Calculated properties

At the DFT-HSE06 level, interstitial Hf inside the layer in free-standing monolayer 1T-HfSe2 (remark: a further charge may be stable) shows a thermodynamically stable charge state with the Fermi level at mid-gap of 2 e, a maximum stable defect charge q_max of 2 e and a lowest thermodynamically stable charge state of 0.00 e.
According to HSE06 on r2SCAN geometries, an O atom (bonded to 3 In and 1 Zn; 2.37 Å from the defect) at an O vacancy holding one H (charge -1; as H on metal; the missing O was bonded to 3 In and 1 Zn; nearest metals In at 1.7 Å, In at 2.3 Å, In at 2.5 Å, In at 2.5 Å and Zn at 3.5 Å) in amorphous In-Zn-O with In:Zn = 1:1 (remark: such values missed their lab check; a learned potential made the glass; it may ionize in a larger cell; metals trap two of the electrons, and in HSE06 such forms are almost never as stable as charge +1) has a ¹⁷O QCC (C_Q) of -2.81 MHz.
According to transition-state theory on r2SCAN+rVV10 (no better than guessing on published processes), the initial uptake of (cyclopentadienyl)tris(dimethylamido)hafnium after the inhibitor trimethoxy(propyl)silane (100 Pa; a full layer wherever it stays) on bare Cu(111) as against amorphous SiO2 with 4.1 × 10¹⁴ OH/cm² (precursor at 10 Pa) (remark: this method missed its lab check on sticking probabilities; first steps on ideal surfaces, not a film's selectivity; one patch of a glass that a learned potential made; the slab has a lower form; this approach missed its lab check on selectivity; uptake on Cu(111) may be too high) has a log10 uptake rate on Cu(111) minus log10 uptake rate on SiO2 at 150 °C of 0.0, a log10 uptake rate on Cu(111) minus log10 uptake rate on SiO2 at 250 °C of -0.1 and a log10 uptake rate on Cu(111) minus log10 uptake rate on SiO2 at 350 °C of -0.8.
At the HSE06 on r2SCAN+rVV10 geometries level, layered hexagonal (held flat) AlN with Ca on 8.33% of the cation sites and Si on 8.33% of the cation sites (clamped to the wurtzite phase's (0001) plane at -3% biaxial strain, one quasi-random Al40Ca4Si4N48 cell) (remark: not checked against measurements) shows a top of the valence band relative to that in the wurtzite film after aligning at the anion sites of 0.14 eV and a conduction band minimum relative to that of the wurtzite film, aligned at the anions of -1.220 eV.
According to transition-state theory on rev-vdW-DF2//r2SCAN+rVV10, the reaction Ru(tmm)(CO)3 → C7H5O3Ru* + H* (by C-H scission; Ru(tmm)(CO)3 = tricarbonyl(trimethylenemethane)ruthenium) at a full inhibitor layer of 3-hexyne (bound by hexyne → C6H9* + ½ H2; 3.4 per nm²), less one molecule per cell, on clean Co(0001) surface (1.47 nm² cell, gas at 10 Pa) (remark: not checked against measurements; an unconfirmed saddle; assumes that the H is carried off; the reference layer relaxed to a lower form; with estimated vibrations) has a common logarithm of the net per-site reaction rate in s⁻¹ at 150 °C, competition from other reactions ignored of -1.5, a common logarithm of the net per-site reaction rate in s⁻¹ at 250 °C, competition from other reactions ignored of -1.5 and a common logarithm of the net per-site reaction rate in s⁻¹ at 350 °C, competition from other reactions ignored of -1.5.
According to r2SCAN+rVV10, a free-standing (010) film of 4 cation layers cut from antipolar orthorhombic (Pbca) HfO2 (indexed on a 10.0 × 5.2 × 5.0 Å cell, bare) (remark: not checked against measurements; it may have no barrier to the lower form; only metastable) has a tensile (+) or compressive (−) surface stress along the cell's 5.04 Å axis of -2.29 N/m, an in-plane surface stress normal to the 5.04 Å lattice vector (positive = tensile) of -4.66 N/m and an unsigned shear surface stress along the cell's 5.04 Å side of 0.01 N/m.
According to RPBE//rev-vdW-DF2, the reaction SiCl* + H* → HCl* + Si* on Si-terminated tetragonal MoSi2(112) (remark: the surface itself rearranges) has an Ea relative to separately adsorbed reactants of 1.46 eV.
According to ωB97M-V//ωB97X-D3(BJ), the gas-phase dissociation Au(N2)⁺ (rearranged) → Au⁺ + N2 (remark: not checked against measurements) has an energy of dissociation at 0 K of 1.01 eV.
According to CCSD(T)//ωB97X-D3(BJ), the gas-phase dissociative ionization e⁻ + InMe(nBu) → In(nBu) + CH3⁺ + 2 e⁻ (remark: not checked against measurements) has a thermodynamic threshold (T = 0 K) of 10.89 eV.
At the PBEsol ΔSCF on r2SCAN+rVV10 geometries level, a C atom (in C12H31N4W; bonded to 3 H and N; C-N 1.47 Å; one of 2 alike) of reacted W(NtBu)2(NMe2)2 (turned into C12H31N4W (with H from the slab, on O)) on α-SiO2(0001) (quartz) with 9.7 geminal Si–OH groups per nm² (coverage 0.70 per nm²) (remark: not checked against measurements; other products may be lower) shows a core-level C 1s binding-energy shift (relative to C bonded to 3 H and N in gaseous W(NtBu)2(NMe2)2) of 0.24 eV.
According to DFT-r2SCAN, an O atom (neighbours Ga at 1.82 Å (which has 3 O), Zn at 1.89 Å (4 O), Ga at 1.95 Å (5 O); 3.1 Å from the defect) at an O vacancy holding one H (charge 0; as H on metal; the missing O was bonded to 3 Ga; nearest metals Ga at 1.7 Å, Ga at 1.7 Å, Ga at 2.0 Å, Ga at 3.3 Å and Zn at 3.4 Å) in amorphous Ga-Zn oxide (Ga:Zn = 2:1) (remark: a learned potential made the glass; this form is never the stable one in HSE06) has a s-orbital spin population in the atom's PAW sphere of 0.007 electrons and an atomic p spin population (PAW sphere) of 0.076 electrons.
At the B2GP-PLYP-D3(BJ)//ωB97X-D3(BJ) level, the splitting of a free InOI molecule into neutral InI and O fragments (remark: not checked against measurements) shows a bond dissociation energy at 0 K of 2.36 eV.
According to LDA on PBEsol geometries, aluminum atoms randomly occupying hafnium lattice sites in Al3Hf [#139] (D022 structure, 6.2 per 100 lattice sites, or 25% of the Hf sites) has a density of states at the Fermi level of 0.36 states/(eV atom).
According to DFT-r2SCAN, the fcc Rh(111) / 7 atomic planes of Ti-terminated rock-salt TiN(111) / fcc Rh(111) junction (listed from the bottom up, matched at 9:7:9 surface cells, strained by up to 1.2%, each crystal's close-packed rows turned from the last one's by 19° then 19°, the two leads twinned) (remark: an idealized interface) has an interlayer separation, TiN to upper rhodium of 2.14 angstrom, a shortest N-Rh contact at the top Rh-on-TiN interface of 3.36 angstrom and a shortest Ti-Rh contact at the top Rh-on-TiN interface of 2.32 angstrom.
According to DFT-HSE06, polar o-ZrO2 co-doped on the cation sublattice with Y (6.25%) and Ta (6.25%) (stress-free, one quasi-random Zr28Y2Ta2O64 cell, single domain, axis 1 the long one and 3 along the polarization as counted from fluorite) (remark: not checked against measurements) has an elastic modulus C11 of 337 GPa, an elastic modulus C22 of 396 GPa, an elastic modulus C33 of 388 GPa, an elastic modulus C23 of 129 GPa, an elastic modulus C13 of 98 GPa and an elastic modulus C12 of 129 GPa.
At the rev-vdW-DF2 with spin-orbit coupling level, a 5-layer stack of BN in Ab Ca Ab Bc Ca stacking (sites lettered from the bottom, anions in capitals) (remark: not checked against measurements) shows a calculated bandgap of 4.07 eV.
At the transition-state theory on r2SCAN+rVV10 level, the reaction Si-OH + HF → Si-F + H2O of one molecule with one Si-OH bond in amorphous SiO2 with one OH group to six Si (modelled as Si36O75H6) (at one 1.61 Å bond picked as typical, with the attacked Si bonded to 4 O, and the leaving O to 1 H and 1 Si at an angle of 124° to the bond) (remark: not checked against measurements; the glass is a bond-switching model; may be several orders of magnitude too high; the highest of 2 saddles; no tunnelling or back reaction) shows a log10(k/s⁻¹) at 25 °C, with the molecule already next to the bond of -7.4 and a log₁₀ of the pseudo-first-order rate constant per bond in s⁻¹, in equilibrium with gas at 1 bar and 25 °C of -7.4.
At the r2SCAN with HSE06 band edges level, lanthanum-site titanium (Ti_La) in A-La2O3 (in the growth that favours it most, with chemical potentials relative to the elements of -0.27 eV for Ti and -1.02 eV for La) (remark: an unsure finite-size correction; not checked against measurements) shows a defect formation energy at the valence band maximum (q = -4) of 21.08 eV and a defect formation energy at the valence band maximum (q = -5) of 26.19 eV.
According to ωB97M-V//PBE0-D3(BJ), the gas-phase reaction Zn(tBu)Cl → ZnCl + tBu (remark: this method missed its lab check; unsure, as CCSD(T) disagrees) has a bond dissociation enthalpy at 298 K of 256.3 kJ/mol, a ΔGr at 298 K and 1 bar of 201 kJ/mol, a ΔGr at 500 K and 1 bar of 163 kJ/mol and a ΔGr at 700 K and 1 bar of 126 kJ/mol.
At the LAK with a full core hole on r2SCAN geometries level, an O atom (neighbours Ga at 1.86 Å (which has 5 O), Zn at 1.96 Å (4 O), In at 2.08 Å (6 O); 2.16 Å from the defect) at an O vacancy (charge +2; the missing O was bonded to 2 In and 1 Ga; nearest metals In at 2.2 Å, In at 2.5 Å, Ga at 3.0 Å, Ga at 3.1 Å and In at 3.3 Å) in a-In–Ga–Zn–O with cation ratio In:Ga:Zn = 3:1:2 (1 eV broadening, energy scale calibrated to ZnO's measured peak) (remark: such values missed their lab check; a learned potential made the glass; includes a lasting rearrangement of the glass) shows a X-ray absorption onset E_onset at the O K edge (0.25 Mb criterion) of 531.66 eV, a center of mass of the O K-edge XAS spectrum between 528 and 548 eV of 538.27 eV, an O K-edge XAS peak position (1st of 2 peaks) of 534.5 eV and a position of the 2nd of 2 oxygen K-edge absorption peaks of 539.2 eV.
According to DFT-HSE06, interstitial Ru in ScAl7N8 [Cm] (an ordered alloy, with the pure elements as reservoirs) (remark: a lower state may be missing; not converged with the cell's size; a hybrid suits this metal reservoir poorly; not checked against measurements) has a defect formation energy at the valence band maximum (q = -1) of 10.62 eV and a defect formation energy at the valence band maximum (q = -2) of 15.05 eV.
At the r2SCAN-D4/SMD//B3LYP-D4 level, the aqueous cleavage of the Hf-O bond of Hf(OH)3-OHf(OH)3 (a cluster model of HfO2) by acetic acid (3 further explicit waters, etchant at 1 mol/L, a path on which the metal first binds the new group) (remark: this method missed its lab check; the metal has fewer neighbors than in many solids, so may react far more easily than its film; the metal may hold too few waters; ωB97M-V's barriers on metals are below measured ones; forms with a further bridge, which can be much lower, were left out) shows a Gibbs free energy of activation ΔG‡ at 25 °C for the greatest climb from the reactants or any previously reached minimum of 47.0 kJ/mol and a log10 of the Eyring rate constant per bond (s⁻¹) at 25 °C and 1 M etchant of 4.6.
At the r2SCAN on r2SCAN+rVV10 geometries level, a Cl atom (in Cl3Hf; bonded to Hf, and to Si of the surface; one of 2 alike) of reacted HfCl4 (split into Cl3Hf (on Co and Si) and Cl (on Co and Si)) on clean CoSi2(111) with the surface stacking sequence Si/Co/Si (coverage 0.91 per nm²) (remark: other products may be lower) shows a ground-state partial charge on Cl from Bader analysis of -0.66 e, a final-state Bader charge of Cl, including the core-hole charge of -0.06 e and an extra electrons in the adsorbate's Bader volumes with the core hole relative to the ground state (overestimate of charge transfer) of 0.57.
According to r2SCAN+rVV10//rev-vdW-DF2, the reaction CH3C(CH2)CHC(CH3)CH2O* + O* → CH3C(CH)CHC(CH3)CH2O* + OH* on the Ru(0001) surface (remark: not checked against measurements) has a reaction energy with each species adsorbed separately of 0.23 eV.
At the ωB97M-V//ωB97X-D3(BJ) level, dissociative electron ionisation of an isolated MoCl(OH) molecule into MoCl⁺, neutral OH and 2 outgoing electrons (remark: not checked against measurements) shows a thermodynamic threshold (T = 0 K) of 12.02 eV.
According to ωB97M-V//PBE0-D3(BJ), the gas-phase reaction CF2CCHCCF → CFCCHCCF + F (remark: not checked against measurements) has a 298 K enthalpy of reaction of 460.9 kJ/mol.
At the r2SCAN on r2SCAN+rVV10 geometries level, reacted F2 (split into 2 × F (on Ti)) on clean C54 TiSi2(001) surface (coverage 0.64 per nm²) (remark: the thin slab distorts; the surface is metastable, as it has a lower form; other products may be lower) shows a post-adsorption work function φ of 4.32 eV.
According to B3LYP-D4/C-PCM with 12 explicit outer waters, aqueous C3H3N2⁻ (singlet; ligand, in any protonation state: imidazole) has an average number of H-bonds donated to outer-shell waters of 0.0 and an average number of solute–outer water hydrogen bonds with the solute as acceptor of 4.
At the a mean-field microkinetic model on r2SCAN+rVV10//rev-vdW-DF2 (worse than guessing on published processes) level, rhodium deposition on Rh(111) via successive Rh(EtCp)(chd) and H2O thermal ALD half-cycles (doses: 10 Pa for 2 s then 100 Pa for 10 s, with 5 s purges, chd: 1,3-cyclohexadiene) (remark: this model missed its lab check; the model has no sink for the precursor's carbon, so any that stays limits growth; the slab's lower magnetic state isn't used; near this end, the cycles swing, perhaps falsely, and their mean is taken) shows a lower limit of the ALD temperature window (scanned from 50 to 400 °C) of 375 °C.
According to a mean-field microkinetic model on RPBE//rev-vdW-DF2 (worse than guessing on published processes), three-reactant thermal ALD of molybdenum on the Mo(110) facet, with a MoCl5 dose, then a HI dose, then a H2 dose (doses: 10 Pa for 2 s then 100 Pa for 10 s then 100 Pa for 10 s, with 5 s purges) (remark: this model missed its lab check; self-limited growth) has a net Mo gain per ALD cycle at a substrate temperature of 300 °C of 0.34 atoms/nm² and a net Mo gain per ALD cycle at a substrate temperature of 400 °C of 0.36 atoms/nm².
At the LAK on r2SCAN geometries level, a Ga atom (bonded to 4 O at 1.84 to 1.88 Å) in glassy InGaZnO4 (defect-free, quenched sample 6) (remark: such values missed their lab check; a learned potential made the glass) shows a ⁷¹Ga C_Q of 16.5 MHz.
At the DFT-r2SCAN level, Si substituting for Ni at the Σ7 (321)[-111] symmetric tilt grain boundary in CsCl-type NiAl (one solute atom per 0.92 nm²) (remark: not checked against measurements) shows a Rice-Wang change in work of separation per solute atom, solute left in its as-cleaved position (negative if embrittling) of -0.53 eV, a segregation-induced change in ideal work of fracture per unit area, solute staying at its as-cleaved site of -0.09 J/m^2 and a solute segregation energy to the free surface of NiAl, substitutional bulk reference, no migration to another surface site after cleavage (negative favours segregation) of -1.86 eV.